formula & space group & functional & result \\
\hline
Ag$_{2}$CdSnTeS$_{2}$Se & No. 8 & PET-OMat-S+D3(BJ) (machine-learned potential) & Voigt–Reuss–Hill shear modulus 12.19 GPa; VRH-averaged elastic modulus E 33.70 GPa; max. Γ phonon freq. (computed cell) 301.6 cm⁻¹; enthalpy of mixing ΔH$_{mix}$ from the Cm end members Ag$_{2}$CdSnS$_{3}$Se and Ag$_{2}$CdSnTe$_{3}$Se 10.73 meV atom⁻¹; polycrystalline Poisson's ratio ν (Hill average) 0.383; longitudinal wave speed c$_{L}$ in a polycrystal 3.410 km/s \\
CaMg6Y2 & P6/mmm & GGA-PBEsol & bulk modulus K 36 GPa \\